{"formula": "Ta2GaC MAX phase", "sg": "P63/mmc", "xc": "r2SCAN", "shear modulus μ [GPa]": 121.9, "E-modulus [GPa]": 307}
{"formula": "Li₂AgAlP₂", "sg": "P4̄m2", "xc": "HSE06", "calculated minimum direct band gap [eV]": 1.91}